DFT results

NaLiZnS2 (I-4m2) by DFT-PBEsol → V/N 18.3 Å³ per atom
Zr2TiCo3Cu6 (Fmmm), +1.6% biaxial strain in the (001) plane, other dimensions held by HISS → D(E) averaged from about 0.4 eV below to about 0.4 eV above EF 0.257 states/eV per atom